{"formula": "orthorhombic lanthanum chromium oxide", "xc": "r²SCAN+U with spin-orbit coupling", "canting angle [°]": 0.78, "net canted moment per magnetic ion [μ_B]": 0.037}
{"formula": "FeOsO4", "sg": "P21212", "xc": "r²SCAN+U with spin-orbit coupling", "canting angle [°]": 0.00, "net canted moment per magnetic ion [μ_B]": 0.000}
{"formula": "Sr2LaOsO6", "sg": "P2_1/c", "xc": "r²SCAN with spin-orbit coupling", "canting angle [°]": 2.97, "net canted moment per magnetic ion [μ_B]": 0.141}
{"formula": "BiCrO3", "sg": "Pnma", "xc": "r²SCAN+U with spin-orbit coupling", "canting angle [°]": 1.33, "net canted moment per magnetic ion [μ_B]": 0.058}